Computed values

amorphous Ga-Zn oxide (Ga:Zn = 2:1), H atom (neighbours Ga at 1.62 Å (which has 4 O); nearest O at 2.58 and 2.63 Å) at an O vacancy holding one H (charge -1; as H on metal; the missing O was bonded to 3 Ga; nearest metals Ga at 1.8 Å, Ga at 2.4 Å, Ga at 2.5 Å, Ga at 2.6 Å and Zn at 3.0 Å) by HSE06 on r²SCAN geometries (remark: such values missed their lab check, which had only other elements; a learned potential made the glass; metals trap two of the electrons, and in HSE06 such forms are almost never as stable as charge +1) -> ²H quadrupole coupling constant C_Q 0.061 MHz, EFG asymmetry parameter η 0.12
Cu (Fm-3m), in biaxial tension in (110), equal strains in the plane, free along its normal by DFT-r2SCAN (remark: past the first instability in r2SCAN) -> strain along the plane normal under 20% biaxial strain -6.7 %, strain along the plane normal under 22% biaxial strain -6.9 %, strain along the plane normal under 24% biaxial strain -7.1 %, strain along the plane normal under 26% biaxial strain -7.2 %
gaseous IrOF3⁻, quartet, anion of: trifluorooxoiridium by ωB97X-D3(BJ) (remark: a ground state's spin is unsure) -> least positive Hirshfeld spin population of any fluorine atom 0.09, highest Hirshfeld atomic spin density on any F atom 0.12
tetragonal (P42/nmc) ZrO2 with La on 12.5% of the cation sites, Si on 6.25% of the cation sites and compensating vacancies on 3.12% of the O sites, stress-free, one quasi-random Zr26La4Si2O62 cell by r²SCAN+rVV10 (remark: not checked against measurements; the tetragonal cell is distorted, and is tetragonal only on average) -> mean high-frequency relative permittivity 4.82
gaseous CrOBr2, name: dibromooxochromium by ωB97M-V//ωB97X-D3(BJ) (remark: spin-contaminated) -> cation relaxation energy (E_relaxed − E_neutral geometry) -0.09 eV
Ti2N (P42/mnm), diffusion of interstitial Co by PBEsol on r²SCAN geometries (remark: not checked against measurements) -> diffusion barrier along [001] 0.44 eV, E_m (3D) 2.55 eV, transition-state solution energy of Co, highest saddle, vs. elemental bulk Co 3.11 eV
alpha-quartz SiO2 (P3221), substitutional As on the Si site next to substitutional P on the Si site, charge +1, spin 1/2, about C1 symmetry, nucleus: As with 4 O at 1.72 to 2.01 Å, part of the defect and with the most spin by r²SCAN on HSE06 geometries (remark: this charge is never the stable one; the isotropic part lacks core polarization; in a test radical the isotropic part was over 25% off the all-electron value) -> ⁷⁵As isotropic hyperfine coupling constant a_iso 4399 MHz, b(⁷⁵As) (anisotropic hf term, A∥ = a + 2b) 88.6 MHz
m-Hf0.5Zr0.5O2 (-111) slab in vacuum (P21/c, 5 cation layers), Hf and Zr in alternate planes, with 2 H2O taken up on each face per 44 Å² cell by one-shot HSE06 on r²SCAN+rVV10 orbitals and geometries (remark: not checked against measurements; sensitive to the arrangement of H; the k-mesh can miss a band edge) -> ionization energy of the surface with the higher vacuum level 7.32 eV, ionisation energy I measured to the lower of the slab's two vacuum levels 7.27 eV, electron affinity (EA) at the higher-vacuum-level face 1.80 eV, E_vac − E_CBM on the side where the vacuum level is lower 1.74 eV, calculated bandgap energy (counting any surface states) 5.5 eV
Al3V (I4/mmm), randomly placed V vacancies, D022 structure, 6.2 per 100 lattice sites, or 25% of the V sites, atoms at rest, averaged over directions by PBEsol + Kubo-Greenwood (remark: not checked against measurements; unreliable and perhaps mostly an artifact, as the method gives even the perfect crystal a sizable resistivity; the host has few or slow carriers, so it may be off severalfold) -> ρ_0 324 micro-ohm cm, residual resistivity per unit defect concentration 52 μΩ cm per % of sites
Rh (Fm-3m), under a constant hydrostatic pressure of 4 GPa, in tension along [100], other stresses relaxed, stress and strain counted from the hydrostatic state by DFT-r2SCAN (remark: run without spin, though a magnetic state lies lower at the highest stress; past the first instability in r2SCAN) -> ε_trans along [010] at ε_axial = +12.5% -3.1 %, ε_trans along [010] at ε_axial = +15% -3.6 %, ε_trans along [010] at ε_axial = +17.5% -4.2 %, ε_trans along [010] at ε_axial = +20% -4.8 %, ε_trans along [010] at ε_axial = +22.5% -5.2 %, ε_trans along [010] at ε_axial = +25% -5.6 %
hydrogen-terminated silicon (100)-(2×1) with singly capped dimer atoms, modified by adding 3.4 × 10¹⁴ cm⁻² of HF, recoil ejection of SiF3 from the surface, kick along the outward normal to the group SiF3 as a whole, which has 1 Si-Si bond to the surface and whose Si lies 1.08 Å below the highest atom, 1.18 nm² cell at 0 K by DFT-r2SCAN -> length of its Si-Si bond to the surface (before the kick) 2.33 Å, mean Si-F bond length within the group (before the kick) 1.59 Å, net Bader charge on the group before the kick -0.36 e
the reaction 16/3 RuAl(s) + [RuCl2(CO)3]2(g) → 2 Al2O3(s) + 4/3 AlCl3(s) + 22/3 Ru(s) + 6 C(s) by rev-vdW-DF2 (remark: this method missed its lab check, putting depositions too far uphill) -> reaction energy from total electronic energies -20.79 eV, reaction free energy ΔG(T = 200 °C, p_i = 1 bar for each gas) -18.27 eV, reaction free energy ΔG(T = 300 °C, p_i = 1 bar for each gas) -17.77 eV, reaction free energy ΔG(T = 400 °C, p_i = 1 bar for each gas) -17.25 eV